With DFT (PBEsol), we obtain for L10 NiFe(110) (film 8.7 angstroms in thickness) a total magnetic moment per atom of 1.68 Bohr magnetons per atom. Calculations on the (001) surface of MoFe2B4 (Immm) (12.5 Å film) with DFT (PBEsol) yield a total magnetic moment per atom of 0.32 Bohr magnetons per atom. With DFT (PBEsol), we obtain for the (001) surface of CoPt (Pmma) (4.6 Å film) a total magnetic moment per atom of 1.30 Bohr magnetons per atom. With r2SCAN meta-GGA, we obtain for Co3NiO6 (R3, #146) a total magnetic moment per atom of 0.10 Bohr magnetons per atom.